When a 3-layer stack of H-MoTe2 in AbA CaC AbA stacking (sites lettered from the bottom, anions in capitals, in an applied vertical field D/ε0, positive upward, atoms held fixed) is calculated with DFT (LDA) (remark: not checked against measurements), the out-of-plane electronic polarizability per unit area divided by ε_0 (slope of potential step vs. field) is 18.98 Å.
When an O atom (bonded to 3 Hf at 2.02 to 2.09 Å; 2.5 Å from the defect's centre; 4.3 Å into the monoclinic HfO2(010) from the electrode's outer plane) at interstitial O (2.1 Å into the monoclinic HfO2(010) from the electrode's outer plane) in a stack of m-phase HfO2(010) film between TiN(001) contacts is calculated with PBEsol ΔSCF on r2SCAN geometries (remark: atoms' shifts narrowly missed their lab check; one small model of the interface; the stack has a lower, rebuilt form; includes a wider rearrangement of the stack; atoms move off their sites; the oxide's binding energies are probably too high), the O 1s core-level binding energy referenced to EF and calibrated against one experimental peak is 530.92 eV.
We ran HSE06 + transition-state theory with a kT/h prefactor on V_O defect in the interface region of a-HfO2 on a-Al2O3 (5.0 Å into the amorphous Al2O3 from interface 1, total charge +1, reaction: H in the O vacancy → the vacancy + H on a nearby anion) (remark: one path at one site in one model; not checked against measurements) and found that its log10 of the zero-point-energy-corrected forward reaction frequency in Hz (s⁻¹) at 125 °C is -23.0 and its log10 of the zero-point-energy-corrected forward reaction frequency in Hz (s⁻¹) at 400 °C is -8.1.
We ran DFT-PBEsol on wurtzite AlN with Mg on 8.33% of the cation sites and O on 8.33% of the anion sites (no applied stress, one SQS realization with cell contents Al44Mg4N44O4, uniformly poled (one domain)) (remark: not checked against measurements) and found that its stiffness coefficient C11 is 352 GPa, its stiffness coefficient C12 is 132 GPa, its stiffness coefficient C13 is 107 GPa, its stiffness coefficient C33 is 319 GPa and its stiffness coefficient C44 is 104 GPa.
When the etch step (*O)2SiF2 + CH2F2(g) → (*O)SiF3 + *OCH2F (CH2F2 breaking the Si-O back bond; once the site has reacted with 1 HF) on OH-terminated amorphous SiO2 (4.1 OH nm⁻²) (reacting Si: initial d(Si-F) = 1.57, 1.58 Å, d(Si-O) = 1.60, 1.61 Å, 1.61 Å bond broken, 1.45 nm² supercell) is calculated with r2SCAN+rVV10 (remark: one patch of a glass that a learned potential made; one site of one small amorphous model; the surface is metastable, as it has a lower form), the HOMO level of the slab before the etch step (E_vac = 0) is -8.03 eV, the lowest unoccupied level of the slab relative to the vacuum level before reaction is -1.70 eV and the Δμ⊥ per cell (initial surface → TS, outward positive) is -0.05 e Å.
When tantalum at the coincidence-lattice interface of molybdenum (110) with the oxygen-terminated (0001) face of α-quartz SiO2 (interfacial solute density of one atom per 1.19 nm², 17:6 surface cells in coincidence at 4.7°, SiO2 side strained by -0.9% and -4.3%) is calculated with DFT-PBEsol (remark: the same calculation in r2SCAN missed its lab check; an idealized interface, with no sites tried inside the SiO2; the partner has distorted; the conductor would break within itself first; the fracture surfaces are metastable; the bare oxygen-rich face may have a lower form), the solute-induced change in the work of separation per solute atom in the Rice-Wang model, solute on the Mo side after fracture (negative = embrittling) is 0.48 eV.
When the reaction CH3C(C)O* + O* → CH2C(C)O* + OH* on the Mo(321) surface is calculated with r2SCAN+rVV10//rev-vdW-DF2 (remark: the same calculation in rev-vdW-DF2 missed its lab check), the ETS − EIS, with the reactants adsorbed separately as the initial state is 1.40 eV.
When bond cleavage in CH3CH(CH3)CH3* yielding CH3C(CH3)CH3* + H* on ε-TaN(10-11) terminated by N atoms is calculated with harmonic transition-state theory on optB88-vdW//rev-vdW-DF2 (remark: the same calculation in rev-vdW-DF2 missed its lab check on barriers), the lg(k_fwd/s⁻¹) at 200 °C is 7.7, the lg(k_fwd/s⁻¹) at 300 °C is 8.5, the lg(k_fwd/s⁻¹) at 400 °C is 9.1, the log10(k_rev/s⁻¹) at 300 °C, per site at unit coverages is 3.9 and the log10 of the reactive sticking probability at 300 °C is -1.1.
When chlorotrimethylsilane on the bare In0.5Ga0.5As(110) surface (molecular adsorption, coverage 0.69 nm⁻²) is calculated with rev-vdW-DF2//r2SCAN+rVV10 (remark: the same calculation in r2SCAN+rVV10 missed its lab check; the alloy is an ordered stand-in), the energy of adsorption, negative when adsorption is favorable is -0.54 eV.
We ran r2SCAN+rVV10//rev-vdW-DF2 on CH3C(C)C(CH2)CH3(ads) on Ru(10-15) (remark: the same calculation in rev-vdW-DF2 missed its lab check) and found that its energy of formation from CH4(g) and H2(g) is 3.66 eV.
We ran harmonic transition-state theory on RPBE//rev-vdW-DF2 on the reaction cyclo[CH2CH2CH2CH2CH2CH2]* → cyclo[CH2CH2CH2CH2CH2CH]* + H* on N/Ti-terminated TiN(100) (remark: the reactant is unbound in this method, so this means little) and found that its lg(k_fwd/s⁻¹) at 200 °C is -7.7, its lg(k_fwd/s⁻¹) at 300 °C is -4.4 and its lg(k_fwd/s⁻¹) at 400 °C is -2.1.
When gaseous InMe2(OCH2CF3) (name: dimethyl(2,2,2-trifluoroethoxo)indium) is calculated with ωB97M-V without VV10//ωB97X-D3(BJ) (remark: not checked against measurements), the rotationally averaged electronic polarisability in the static limit is 13.7 Å³.